C54 TiGe$_2$, (111) surface plane; LDA; surface energy σ: 1.57 J/m^2
Ag$_2$HgGeSe$_3$S (Cm), (010) surface plane; r2SCAN+rVV10; surface energy σ: 0.46 J/m^2
defect chalcopyrite CdGa$_2$S$_4$, (103) surface plane; r2SCAN+rVV10; surface energy σ: 0.77 J/m^2
Cs5RbPtTe2 (Pm), (10-2) surface; r2SCAN+rVV10; surface energy σ: 0.27 J/m^2
GdBi$_7$MnGe$_7$Te$_{20}$ (Cm), (11-2) surface plane; r2SCAN+rVV10; surface energy σ: 0.39 J/m^2
NaCaPt$_6$Ag$_2$B$_2$ (P6/mmm), (10-13) surface plane; r²SCAN; surface energy σ: 1.39 J/m^2
Ni$_3$Mn$_3$V$_4$O$_{16}$ (C2), (100) surface plane; r2SCAN+U; surface energy σ: 1.27 J/m^2
CuSiB$_6$ (Cmce), (130) surface plane; r²SCAN; surface energy σ: 2.18 J/m^2
Tb$_3$Pd$_3$Ga$_8$ (Imm2), (121) surface plane; r²SCAN; surface energy σ: 1.21 J/m^2
Ba$_2$Ga (Pnma), (001) surface plane; r2SCAN+rVV10; surface energy σ: 0.50 J/m^2
BeZnSn2As4 (I-4), (112) surface; r²SCAN (remark: may be polar); surface energy σ: 0.82 J/m^2
Hg$_3$CdIn$_2$O$_4$(BO$_3$)$_2$ (Pbam), (001) surface plane; r²SCAN (remark: may be polar); surface energy σ: 0.80 J/m^2
YNi$_3$Cu$_2$ (P6/mmm), (0001) surface plane, no spin; r²SCAN; surface energy σ: 1.98 J/m^2
GaV3O9 (C2/c), (11-2) surface; r²SCAN (remark: perhaps lowered by a distortion); surface energy σ: 0.80 J/m^2
BeF2 (Cmcm), (131) surface; r2SCAN+rVV10; surface energy σ: 0.34 J/m^2
Sc$_2$W$_5$B$_7$ (Cmcm), (131) surface plane; r²SCAN; surface energy σ: 2.83 J/m^2
In$_2$SnN$_2$ (P6$_3$/mmc), (0001) surface plane; r²SCAN; surface energy σ: 0.16 J/m^2
BiHf$_4$Zr$_3$O$_{16}$ (P1), (010) surface plane; r²SCAN (remark: may be polar); surface energy σ: 1.24 J/m^2
LiCuO$_2$ (P-1), (100) surface plane; r2SCAN+U+rVV10; surface energy σ: 0.46 J/m^2
LaInSe (P4/nmm), (111) surface; r2SCAN+rVV10; surface energy σ: 0.73 J/m^2
ZrWMo (Imma), (101) surface plane; PBEsol; surface energy σ: 3.22 J/m^2
hcp Fe, (21-30) surface plane; r²SCAN (remark: perhaps lowered by a distortion); surface energy σ: 1.83 J/m^2 [lab value: Fe (Im-3m): mean surface energy = 2.17 J/m²]
MgAl$_2$Te$_4$ (P6$_3$mc), (0001) surface plane; r2SCAN+rVV10; surface energy σ: 0.11 J/m^2
Sr$_2$ZnWO$_6$ (P2$_1$/c), (10-1) surface plane; r²SCAN; surface energy σ: 1.02 J/m^2
Sr$_{10}$V$_6$O$_{25}$ (P-6), (10-10) surface plane; r2SCAN+rVV10; surface energy σ: 0.85 J/m^2
PbLu$_6$Bi$_9$Te$_{24}$ (Cm), (001) surface plane; r2SCAN+rVV10; surface energy σ: 0.14 J/m^2
HfNb3Re2B4 (Amm2), (113) surface; r²SCAN; surface energy σ: 3.32 J/m^2
BaSiF$_6$ (R-3m), (10-10) surface plane; r²SCAN; surface energy σ: 0.40 J/m^2
Cu2VO4 (I41/amd), (102) surface; r²SCAN (remark: perhaps lowered by a distortion); surface energy σ: 0.69 J/m^2
Ni6RuZn (Fm-3m), (100) surface; r²SCAN; surface energy σ: 2.37 J/m^2
Hf2Ru4SnSi (P4/mmm), (100) surface; r²SCAN; surface energy σ: 2.25 J/m^2
Sc2RuAl3 (P63/mmc), (10-10) surface; r²SCAN; surface energy σ: 1.49 J/m^2